Computed values

Calculations on a surface W atom (bonded to 10 W, and to Co of the adsorbate; level with the adsorbate-free surface's top heavy atom; one of 3 alike) beside the adsorbed product of the step Co(C5H5)(CO)* → Co(C5H5)* + CO* (earlier: CoCp(CO)2 dissociates at its bond to CO) on adsorbate-free W (110) facet (adsorbed at a surface density of 0.88 × 10¹⁴ per cm²) with PBEsol ΔSCF on r2SCAN+rVV10 geometries (remark: its lab check passed, but had no case like this; the product may have lower forms) yield a W 4f7/2 core-level binding energy relative to EF (calibrated against one experimental peak) of 31.20 eV and a ΔBE(W 4f7/2) vs. the substrate peak of -0.19 eV.